Ti$_{2}$S$_{2}$Te in I4$_{1}$md by PBE => density 4.181 g/cm^3, mean nearest-neighbour distance 2.413 angstrom, a 6.496 angstrom, c-axis lattice parameter 10.82 angstrom, mean distance between the titanium site and the 4 closest atoms 2.439 angstrom